Computed values

Cr1 K1 Li1 O4 in I-4, tetragonal, +1% (001) biaxial strain | DFT (PBEsol) (remark: doubtful) | hole effective mass (harmonic mean over directions) 5.939 mₑ